We ran RPBE//rev-vdW-DF2 on the reaction BHCl* → BCl* + H* on Rh(211) (remark: not checked against measurements) and found that its ΔE_rxn (species adsorbed separately) is -0.50 eV.
We ran r2SCAN+rVV10//rev-vdW-DF2 on the elementary step Si2H6_ad → 2 SiH3_ad on Mo(110) with a Br precoverage of 3.6 × 10¹⁴ atoms/cm² (periodic surface cell of 1.12 square nanometres) (remark: not checked against measurements; it may split as it lands; an adsorbed state may be short-lived) and found that its ΔE_rxn (species adsorbed separately) is -2.54 eV.
When the etch step (*Si)3SiBr + HF(g) → (*Si)2SiBrF + *SiH (HF breaking the Si-Si back bond) on Si(111):H (1 H per top Si) (lateral cell size: 1.15 nm²) is calculated with r2SCAN+rVV10 (remark: not checked against measurements; other bonds change too), the reaction energy from separated reactants to product is -0.17 eV.
We ran rev-vdW-DF2//r2SCAN+rVV10 on the reaction CH3* + H* → CH4(g) (recombinative desorption) at two neighbouring top atoms (Ga-CH3 and Ga-H) on Al0.25Ga0.75N(0001) surface with spectator H adatoms away from the reaction site (3/4 ML H, 1.04 nm² supercell) (remark: not checked against measurements; one random arrangement of the alloy) and found that its E_rxn to fully separated products is 1.96 eV, its ΔE(ads. products), pre-desorption reaction energy is 1.72 eV and its energy of desorption of the gaseous product is 0.24 eV.
When CHC(C)O* → CCO* + CH* on Cu(111) is calculated with r2SCAN+rVV10//rev-vdW-DF2 (remark: not checked against measurements), the ΔE_rxn (species adsorbed separately) is -0.88 eV.
When the reaction Si2H5* + H* → SiH2* + SiH4(g) (elimination from an adsorbed fragment; the group's SiH3 leaves with the other site's H, and its Si atom bonds to that site) at the two atoms of one dimer (Ge-Si2H5 and Ge-H) on otherwise H-covered Si(001)-2×1 (2.36 nm² cell) is calculated with HSE06-D3(BJ)//r2SCAN+rVV10 (remark: not checked against measurements), the E_rxn to fully separated products is 1.33 eV, the ΔE(ads. products), pre-desorption reaction energy is 0.99 eV and the energy of desorption of the gaseous product is 0.34 eV.
When the elementary step Ta(NH)Cl4* → TaNCl4* + H* on the N-terminated (10-11) surface of ε-phase TaN is calculated with RPBE//rev-vdW-DF2 (remark: this method puts whole depositions too far uphill; a bond is so stretched that an adsorbate may be little more than its pieces), the ΔE_rxn (species adsorbed separately) is 0.01 eV.
When the reaction O-H* + MoO2Cl2 → O-MoO2Cl* + HCl at a full inhibitor layer of aniline (bound by aniline + OH* → C6H6N* + H2O; 4.2 per nm²), less one molecule per cell, on a-HfO2 with a surface OH coverage of 6.7 per nm² (1.19 nm² periodic slab model) is calculated with r2SCAN+rVV10 (remark: not checked against measurements; one patch of a glass that a learned potential made), the ΔE_rxn (separated reactants → separated products) is -0.41 eV.
When the reaction [C6H6N]* + MoOCl4 → Cl* + [C6H6N]MoOCl3 at a full inhibitor layer of aniline (bound by aniline + OH* → C6H6N* + H2O; 4.5 per nm²) on a-Al2O3 with a surface OH coverage of 7.2 per nm² (1.11 nm² periodic slab model) is calculated with rev-vdW-DF2//r2SCAN+rVV10 (remark: not checked against measurements; one patch of a glass that a learned potential made; the slab has a lower form), the ΔE_rxn (separated reactants → separated products) is -0.51 eV.
We ran r2SCAN+rVV10 on the reaction RuO4 → RuO3* + O* at a full inhibitor layer of 3-hexyne (bound by hexyne → C6H9* + ½ H2; 3.2 per nm²), less one molecule per cell, on bare Ru(0001) (1.57 nm² cell) (remark: not checked against measurements; other bonds change too) and found that its adsorbed-product state energy with respect to the isolated reactants is -5.16 eV.
When *CH3C(NH)NH2 → *CH3C(N)NH2 + *H on the Al/Co-terminated CoAl(110) facet is calculated with RPBE//rev-vdW-DF2 (remark: not checked against measurements), the ΔE_rxn (species adsorbed separately) is -0.81 eV.
When the reaction Si-N + NH3 → Si-NH2 + H-N of one molecule with one Si-N bond in non-crystalline Si2N2O (one 1.76 Å bond picked for low TS energy and forming Si–N–Si angles of 116° and 130°, with 2 O and 2 N on the attacked Si and 3 Si on the leaving N) is calculated with r2SCAN+rVV10 (remark: this method missed its lab check on reaction energies; a learned potential made the glass), the energy of the product minus that of the free molecule plus the empty glass is -0.76 eV.
When the reaction Si-N + H2 → Si-H + H-N of one molecule with one Si-N bond in amorphous Si44N62H26 (a model of SiN:H at 20 at.% H concentration) (single site chosen for a low-energy product: bond length 1.78 Å, Si under attack bound to 4 N, departing N bound to 3 Si with angles of 124° and 124° to that bond) is calculated with r2SCAN+rVV10 (remark: this method missed its lab check on reaction energies; the glass is a bond-switching model), the energy of the product minus that of the free molecule plus the empty glass is -0.69 eV.
We ran r2SCAN+rVV10 on the reaction B-O + NH3 → B-NH2 + H-O of one molecule with one B-O bond in borosilicate glass with a 4:15 molar ratio of boron to silicon (model composition Si30B8O72) (at a representative 1.36 Å B–O bond, attacked B coordinated by 3 O, leaving O by 1 B and 1 Si, B–O–Si angle 145°) (remark: this method missed its lab check on reaction energies; the glass is a bond-switching model) and found that its energy of the product minus that of the free molecule plus the empty glass is 0.27 eV.
When the reaction Rh(Me-amd)(CO)2* → Rh(Me-amd)(CO)* + CO* on Al/Rh-terminated RhAl(110) (Me-amd: N,N'-dimethylacetamidinate) is calculated with optB88-vdW//rev-vdW-DF2 (remark: this method puts whole depositions too far uphill), the ΔE_rxn (species adsorbed separately) is -0.68 eV.
We ran PBE0-D3(BJ) on r2SCAN+rVV10 geometries on the reaction Ge-O + HF → Ge-F + H-O of one molecule with one Ge-O bond in non-crystalline GeO2 (for one representative 1.75 Å Ge–O bond, attacked Ge coordinated by 4 O, leaving O by 2 Ge, Ge–O–Ge angle 132°) (remark: the same calculation in r2SCAN+rVV10 missed its lab check on reaction energies; a learned potential made the glass; the attacked bond doesn't fully break) and found that its energy of the product minus that of the free molecule plus the empty glass is 0.05 eV.
We ran r2SCAN+rVV10//rev-vdW-DF2 on the reaction SiCl2* → SiCl* + Cl* on Si-terminated CoSi2(111) precovered with 16.1 Si per nm² (1.12 nm² cell) (remark: not checked against measurements) and found that its ΔE_rxn (species adsorbed separately) is -0.36 eV.
We ran r2SCAN on r2SCAN+rVV10 geometries on the reaction B-C + NH3 → B-NH2 + H-C of one molecule with one B-C bond in amorphous SiBCN with 8 at.% H (Si28B24N54C8H10 model) (one representative bond, d(B–C) = 1.62 Å, attacked B bound to 2 N + 1 C, leaving C to 3 B + 1 Si, angles to the bond at C = 104°, 113°, 133°) (remark: the same calculation in r2SCAN+rVV10 missed its lab check on reaction energies; the glass is a bond-switching model; this glass's gap and easiest reactions may be those of defects) and found that its energy of the product minus that of the free molecule plus the empty glass is -0.34 eV.
We ran r2SCAN+rVV10//rev-vdW-DF2 on the ligand detachment step [Al(N(CH3)2)(Me-amd)]_ad → [Al(N(CH3)2)]_ad + [Me-amd]_ad on the Al/Ni-terminated NiAl(110) slab (Me-amd: N,N'-dimethylacetamidinate) (remark: this method puts whole depositions too far uphill) and found that its ΔE_rxn (species adsorbed separately) is 0.97 eV.
We ran optB88-vdW//r2SCAN+rVV10 on the reaction [C6H5N]H* + MoF6 → [C6H5N]MoF5* + HF at a full inhibitor layer of aniline (bound by aniline → C6H6N* + ½ H2; 4.5 per nm²), less one molecule per cell, on bare TiN(100) (1.78 nm² cell) (remark: not checked against measurements) and found that its ΔE_rxn (separated reactants → separated products) is -2.35 eV.
We ran r2SCAN+rVV10 on the etch step *IrBr + *Br → IrBr2(g) (the Ir is an adatom, and takes Br from the terrace) on (111) surface of iridium carrying 1.0 Br per nm² on the terrace (in-plane supercell area: 1.02 nm2) (remark: not checked against measurements) and found that its reaction energy with the adsorbed products as the final state is 0.23 eV.
When *SiH2Cl2 → *SiHCl2 + *H on the Co/Si-terminated CoSi(100) facet is calculated with rev-vdW-DF2 (remark: not checked against measurements), the ΔE_rxn (species adsorbed separately) is -0.08 eV.
When the reaction NH2* + EtSH → SEt* + NH3 (EtSH = ethanethiol) on amorphous Si3N4 surface with 4.3 NH2 nm⁻² and 4.3 NH nm⁻² (1.16 nm² periodic slab model) is calculated with optB88-vdW//r2SCAN+rVV10 (remark: not checked against measurements; its edge-sharing tetrahedra may be unusually reactive; one patch of a glass that a learned potential made; the slab has a lower form), the adsorbed-product state energy with respect to the isolated reactants is -0.78 eV, the ΔE_rxn (separated reactants → separated products) is -0.24 eV and the energy required to desorb the gaseous product is 0.54 eV.
We ran RPBE//rev-vdW-DF2 on dissociation of adsorbed SiF3 into SiF2* and F* on Si-terminated TaSi2(10-12) (remark: not checked against measurements) and found that its ΔE_rxn (species adsorbed separately) is 0.38 eV.